DFT results

DFT-LDA predicts that Bi2Te2Se (R-3m, #166) ((0001) plane strained biaxially by -4.5%) has a lowest zone-center optical phonon frequency (negative if imaginary) of 43.32 1/cm.